Task: estimate the BLYP result for perovskite KMgF3 in Pm-3m (remark: the highest polar mode's).
Answer: TO phonon at Γ 406 cm⁻¹

Q: What does BEEF-vdW give for LiF in Fm-3m?
A: The TO phonon at Γ is 262 cm⁻¹.
When LiF (Fm-3m) is measured, the zone-centre TO phonon is 307 cm⁻¹ (cubic).

Q: What does rVV10 give for rock-salt NbC in Fm-3m, #225?
A: The TO phonon at Γ is 498 cm⁻¹.
In experiments on NbC (Fm-3m), the zone-centre TO phonon is 17 THz (zone-centre optical mode, TO and LO not distinguished).

Q: What does r²SCAN-L give for zinc-blende CuCl?
A: The TO phonon at Γ is 145 cm⁻¹.
Experiment gives it a zone-centre TO phonon of 158 cm⁻¹ (zincblende, 40 K).

Task: estimate the B3LYP result for zinc-blende GaSb in F-43m, #216.
Answer: TO phonon at Γ 213 cm⁻¹
Experiment gives it a zone-centre TO phonon of 231 cm⁻¹ (zincblende, single crystal, 300 K, Raman scattering).

Task: estimate the BLYP result for TlCl in Pm-3m (remark: negative for an imaginary frequency, so the structure is unstable in this method).
Answer: TO phonon at Γ -37.8 cm⁻¹
When it is measured, the zone-centre TO phonon is 63.71 cm⁻¹.

Q: What does LAK give for zinc-blende InSb in F-43m, #216?
A: The TO phonon at Γ is 167 cm⁻¹.
In experiments on it, the zone-centre TO phonon is 179.1 cm⁻¹ (zincblende, 300 K, infrared reflection or Raman).

Task: estimate the PBE0 result for KPb2Cl5 in P21/c (remark: it relaxed far from the starting structure; the highest polar mode's).
Answer: TO phonon at Γ 214 cm⁻¹

Q: What does revPBE give for CsCl-type TlI (remark: negative for an imaginary frequency, so the structure is unstable in this method)?
A: The TO phonon at Γ is -21.3 cm⁻¹.
Experimentally, it has a zone-centre TO phonon of 53 cm⁻¹ (CsCl type, infrared absorption).

Q: What does DFT-PBEsol give for cubic SrTiO3 (remark: the highest polar mode's)?
A: The TO phonon at Γ is 533 cm⁻¹.

Q: What does r²SCAN+D3 give for kyawthuite (BiSbO4) (remark: the highest polar mode's)?
A: The TO phonon at Γ is 708 cm⁻¹.

Task: estimate the RPBE result for calcite-type FeBO3 (remark: the highest polar mode's).
Answer: TO phonon at Γ 1128 cm⁻¹